Te2SeO7 (Pmn21, no. 31) was studied in r²SCAN+rVV10, where its energy cost of exfoliation per unit area (ΔE_exf) equals 42.4 meV Å⁻² and its exfoliation energy E_exf (dispersion term omitted) equals 26.78 meV Å⁻².
Within r²SCAN+rVV10, titanium tritelluride (TiTe3) (P21/m, no. 11) is found to have an energy cost of exfoliation per unit area (ΔE_exf) of 25.34 meV Å⁻².
PdAu2Te6 (palladium gold telluride) (P-31m, no. 162) was studied in r²SCAN+rVV10, where its energy cost of exfoliation per unit area (ΔE_exf) equals 53.1 meV Å⁻² and its exfoliation energy E_exf (dispersion term omitted) equals 33.8 meV Å⁻².
Within r²SCAN+rVV10, InTe2 (C2/m) is found to have an energy cost of exfoliation per unit area (ΔE_exf) of 19.0 meV Å⁻² and an exfoliation energy E_exf (dispersion term omitted) of 4.37 meV Å⁻².
1T'-tantalum ditelluride (C2/m, no. 12) was studied in r²SCAN+D4, where its energy cost of exfoliation per unit area (ΔE_exf) equals 21.95 meV Å⁻².
Pb2Bi2Se5 (lead bismuth selenide) (P-3m1, no. 164) (orbitals: Bi Pb Se) was studied in r²SCAN+rVV10, where its energy cost of exfoliation per unit area (ΔE_exf) equals 18.7 meV Å⁻², its Bi s-projected share of the highest occupied states of the isolated monolayer equals 3 %, its Bi p-projected share of the highest occupied states of the isolated monolayer equals 8 %, its Pb s-projected share of the highest occupied states of the isolated monolayer equals 17 %, its Pb p-projected share of the highest occupied states of the isolated monolayer equals 4 % and its Se s-projected share of the highest occupied states of the isolated monolayer equals 3 %.
Within r²SCAN+rVV10, NbV2Te6 (niobium vanadium telluride) (C2/m, no. 12) is found to have an energy cost of exfoliation per unit area (ΔE_exf) of 25.1 meV Å⁻² and an exfoliation energy E_exf (dispersion term omitted) of 7.63 meV Å⁻².
Within vdW-DF3-opt2, NdRhCl (neodymium rhodium chloride) (R-3m, no. 166) is found to have an energy cost of exfoliation per unit area (ΔE_exf) of 14.9 meV Å⁻².
Within r²SCAN+D3, HoSeBr (Pmmn, no. 59) is found to have an energy cost of exfoliation per unit area (ΔE_exf) of 14.5 meV Å⁻².
Within r²SCAN+rVV10, TiTaSe (titanium tantalum selenide) (P4/nmm, no. 129) is found to have an energy cost of exfoliation per unit area (ΔE_exf) of 30.9 meV Å⁻².
InSnTe (indium tin telluride) (R-3m, no. 166) was studied in r²SCAN+rVV10, where its energy cost of exfoliation per unit area (ΔE_exf) equals 15.4 meV Å⁻², its ionisation energy of a free-standing layer equals 4.88 eV, its net sheet magnetisation of a free-standing layer equals 0 μB per nm², its computed difference between the minimum direct gap and the fundamental band gap of the freestanding monolayer equals 0.00 eV and its computed ΔEg (free-standing 1L − bulk) equals 0.53 eV.
sodium hexabromorhenate (Na2ReBr6) (R-3, no. 148) was studied in r²SCAN+rVV10, where its energy cost of exfoliation per unit area (ΔE_exf) equals 11.7 meV Å⁻².